[HSE12s] Ag3FeF7 (Cmmm), point defect Br_F (2-fold site), doped with 3.57% bromine (remark: not the ground state): total spin magnetic moment of the cell = 16 Bohr magnetons, max. atomic spin moment ms = 4.344 Bohr magnetons